Simulation summary

At the HSEsol level, an Au4Si(110) slab (space group I-42m) (15.9 Å thick film) shows a calculated bandgap energy of 0.00 eV.
At the DFT (r2SCAN) level, an Au substitutional on Pd (Au_Pd) (4-fold site) in Ca2MgPd3As4 (space group P-4m2) (substitution level 1/12) shows a mean density of states in a window of roughly ±0.4 eV centred on EF of 0.343 states/eV per atom.
At the DFT-PBEsol level, the (11-20) surface of Sc4C2SSe (space group P-6m2) (3.4 Å film) shows a surface formation energy of 1.30 J/m^2.
According to DFT (r2SCAN), Ba2Au5As3 (space group P-4m2) has a unit-cell edge length a of 5.005 Å and a cell length c of 9.626 Å.